Computed values

| compound | system | method | remark | adsorption energy before reaction (negative if bound) [eV] | reaction energy (from the separated reactants to the separated products) [eV] | reaction energy (from the separated reactants to the adsorbed products, before desorption) [eV] | desorption energy of the gaseous product [eV] |
|---|---|---|---|---|---|---|---|
| fluorinated monoclinic HfO2(-111), with 18.3 F per nm² | ligand transfer F* + Al(CH3)3 → CH3* + AlF(CH3)2, which hands CH3 to a top Hf atom (originally bonded to 5 F and 3 O), 1.31 nm² cell | ωB97M-V//r2SCAN+rVV10 | not checked against measurements; the starting site has a lower form; the surface is metastable, as it has a lower form | -0.82 | 0.18 | -1.21 | 1.39 |